Calculated properties

1. alpha-Ge, In substitutional complexed with a S substitutional, using measured cell parameters, net charge +1: DFT (r2SCAN) (remark: such values missed their lab check; one k-point can split like atoms by about 0.3 eV) Ge 2p binding-energy shift from the defect-free crystal in the initial-state approximation (average of 3 atoms 3.1 Å from the defect center) 1.01 eV, Ge 2p binding-energy shift from the defect-free crystal in the initial-state approximation (average of 3 atoms 3.2 Å from the defect center) -0.21 eV, Ge 2p binding-energy shift from the defect-free crystal in the initial-state approximation (average of 5 atoms 4.2 Å from the defect center) 0.31 eV, Ge 2p binding-energy shift from the defect-free crystal in the initial-state approximation (average of 3 atoms 5.0 Å from the defect center) 0.29 eV, Ge 2p binding-energy shift from the defect-free crystal in the initial-state approximation (average of 3 atoms 5.1 Å from the defect center) 0.09 eV